| crystal | symmetry | case | method | magnesium heat of solution [eV] | solution energy of Mg referenced to its chemical potential at saturation [eV] | misfit volume of Mg [Å^3] |
|---|---|---|---|---|---|---|
| PdNiSi2 | #26 | dilute-limit Mg incorporation | r²SCAN | -0.23 | 0.47 | 3.5 |
| Co3Fe | #221 | dilute-limit Mg incorporation | r²SCAN | 0.64 | 0.64 | 4.2 |